Calculated properties

| crystal | case | theory | remark | Fermi level relative to the conduction band minimum in the rigid-band model of the undoped host with the same number of electrons [eV] | DOS(E_F) of the pristine host under equivalent rigid-band electron doping [per eV per cm³] |
|---|---|---|---|---|---|
| InGaZnO₄ (R3m) containing 1.4×10²¹ cm⁻³ of Ce_Zn defects (11.1% of Zn sites) | layered Ga/Zn ordering, periodically repeated neutral impurities, r2SCAN lattice of the pure host crystal, spin-orbit coupling not included | LAK on r²SCAN geometries | not checked against measurements | 1.309 | 2.1e+21 |
| heavily Se-doped InN (P6₃mc) at a doping level of 8.9×10²⁰ cm⁻³ (2.78% of N replaced) | periodically doped with neutral impurities, r2SCAN cell parameters from before doping, excluding SOC | TASK on r²SCAN geometries | not checked against measurements | 1.530 | 1.5e+21 |